Computed values

HSE06 predicts that monoclinic Tl2RuCl2Br4(001) surface (C2/m, No. 12) (d_slab = 11.7 Å) has an electron affinity (EA) of 5.32 eV.
MS1 gives Na_Mg in pseudobrookite magnesium dititanate (substitution level 1/6) a theoretical largest gap near E_F of 3.287 eV and a theoretical energy gap between occupied and unoccupied states of 0.000 eV. In experiments on undoped MgTi2O5 (pseudobrookite, Cmcm), the band gap is 3.4 eV.
r2SCAN gives Ti_W (next to 6 V and 2 W) in cubic V3W5 (Im-3m, No. 229) (substitution level 1/20) a near-Fermi-level density of states (DOS, window half-width ≈ 0.4 eV) of 0.758 states/eV per atom.
r2SCAN+D3(BJ)-ATM gives an ultrathin sheet of monoclinic SbSeCl (C2/m, No. 12) (2 ML) (remark: doubtful) an average electron effective mass of 0.28 m0.
optB88-vdW gives monoclinic ZrTiSe4 (P2/m, No. 10) a near-Fermi-level density of states (DOS, window half-width ≈ 0.4 eV) of 0.292 states/eV per atom.
HSE06 predicts that Ga_Al in trigonal HfTi3Al2 (P-3m1, No. 164) (substitution level 1/12) has a substitutional energy of -0.22 eV.
rVV10 predicts that an ultrathin sheet of monoclinic TiMo2S6 (Cm, No. 8) (number of layers: 1) has an E_vac − E_VBM of 6.26 eV.
HSE06 gives orthorhombic Be7FeCu8 (Cmmm, No. 65) (intermediate defect pair) a near-Fermi-level density of states (DOS, window half-width ≈ 0.4 eV) of 0.225 states/eV per atom, a spin polarization near the Fermi level of -5.97 %, a net spin magnetisation per cell of 6.377 μB and a maximum site-projected spin moment of 3.237 μB.
r2SCAN+D4+SOC predicts that an ultrathin sheet of monoclinic In2Sb2Se3Te3 (C2/m, No. 12) (2 ML) has a theoretical E_g of 0.63 eV.
PBEsol gives Rb2K4Tl2SeCl7 (P1) (middle pair) a pair interaction energy (negative = attractive) of -1.276 eV.
rev-vdW-DF2 predicts that a neutral Al vacancy (site 3 of 3) in Rh4PtAl5 (P4/mmm) (40-atom cell, from the pure elements) (remark: doubtful: it includes the strain energy of another functional's geometry) has a formation enthalpy of 2.20 eV.
r2SCAN gives a slab cut parallel to the (010) plane of Sc3In2Se6 (thickness: approx. 12 Å, indexing: ordered cell, substitution: Al for outermost In) a vacuum work function of 5.20 eV.
r2SCAN predicts that tetragonal Ce2Pd2Pb(100) surface (P4/mbm, No. 127) (d_slab = 7.8 Å) has a vacuum work function of 2.80 eV.
r2SCAN+rVV10 predicts that Pt4S4Se3Te (P3m1) has a near-Fermi-level density of states (DOS, window half-width ≈ 0.4 eV) of 0.151 states/eV per atom.
HSEsol predicts that monoclinic FeCo4Ir7 (P2/m, No. 10) has a theoretical E_g of 0.00 eV.
LAK predicts that orthorhombic W2CoPt5 (Amm2, No. 38) (remark: doubtful: it includes the strain energy of another functional's geometry) has a formation enthalpy of -0.06 eV per atom.
r2SCAN+rVV10 predicts that neutral In_i in monoclinic In2GaAl3P6 (Pm, No. 6) (24-atom host supercell, chemical potentials taken from the elemental phases) has a formation enthalpy of 4.11 eV.
HSE12s gives mitrofanovite Pt3Te4 (R-3m) a near-Fermi-level density of states (DOS, window half-width ≈ 0.4 eV) of 0.282 states/eV per atom.
DD-RSH-CAM gives CaV2O5 (Pmmn) a theoretical energy gap between occupied and unoccupied states of 4.931 eV and a maximum site-projected spin moment of 0.823 μB.
PBEsol gives a neutral Zr-on-Ni antisite (6-fold site) in LaZrNi8B2 (P6/mmm) (36-atom cell) a near-Fermi-level density of states (DOS, window half-width ≈ 0.4 eV) of 0.575 states/eV per atom.
OFR2 predicts that monoclinic HfMoPt4Si6 (Pm, No. 6) has a near-Fermi-level density of states (DOS, window half-width ≈ 0.4 eV) of 0.280 states/eV per atom.
r2SCAN+D3(BJ) gives a sheet of CaFAt (P4/nmm) (2 layers) a theoretical min. direct gap of 4.052 eV.
r2SCAN+SOC predicts that tetragonal Ti4WGe3(101) surface (I4/mcm, No. 140) (d_slab = 4.5 Å) has a vacuum work function of 4.12 eV.
HSE06 gives neutral V_Sn (6-fold site) in rhombohedral Pd2AuSn4 (R-3m, No. 166) (28-atom host supercell, chemical potentials taken from the elemental phases) (remark: doubtful: it includes the strain energy of another functional's geometry) a formation enthalpy of 1.46 eV.